DFT results

| Formula | Symmetry | Case | Theory | Ionization potential [eV] |
|---|---|---|---|---|
| Ba2LaTaO6 | C2/m | (11-1) surface, ending in O over 2 Ba, from the bulk band edges | r2SCAN | 4.0 |
| AsO5Sb | P212121, #19 | (001) slab, outermost layer 2 O, subsurface Sb, from the bulk band edges | r2SCAN | 9.8 |